Task: estimate the ωB97X-D3(BJ) result for the transition state for the gas-phase protolysis reaction SiHCl(CH3)2 + HCl → SiHCl2CH3 + CH4 (on the singlet surface).
Answer: breaking silicon–carbon bond distance 2.11 angstrom, Mayer bond order of the breaking Si–C bond 0.62, breaking hydrogen–chlorine bond distance 1.76 angstrom, Mayer bond order of the breaking H–Cl bond 0.32, length of the developing silicon–chlorine bond 2.56 angstrom and Mayer bond order of the developing silicon–chlorine bond 0.50

Q: What does B3LYP-D4/C-PCM give for the intermediate in the aqueous cleavage of the Si-C bond of Si(OH)2F-CH3 (a cluster model of a low-k organosilicate) by water (helped by ethylenediamine) (3 further explicit waters, etchant at 1 mol/L, associative path; at this point: adduct)?
A: The interatomic distance r(Si-C) for the bond to the departing group is 1.881 angstrom.

Q: What does B3LYP-D4/C-PCM give for TS2 of aqueous HF2⁻ etching of the Si-C bond in Si(OH)3-CH3, a low-k organosilicate glass cluster (4 further explicit waters, etchant at 1 mol/L, associative path; at this point: Si-C breaks and H transfer)?
A: The interatomic distance r(Si-C) for the bond to the departing group is 2.218 angstrom and the magnitude of the imaginary wavenumber is 1019 cm⁻¹.

Q: What does ωB97X-D3(BJ) give for the ligand redistribution SiH2(CH3)2(g) + BH3(g) → SiH3CH3(g) + BH2CH3(g)?
A: The Si–C bond distance (reacting bond, first reactant) is 1.87 angstrom, the Mayer bond order of the reacting Si-C bond in the first reactant is 1.10, the q_Hirshfeld(Si) in the first reactant is 0.34 e, the bond distance d(B–H) (reactant 2, reacting bond) is 1.20 angstrom, the Mayer bond order of the reacting B-H bond in the second reactant is 0.98 and the net atomic charge of B in the second reactant from Hirshfeld analysis is 0.18 e.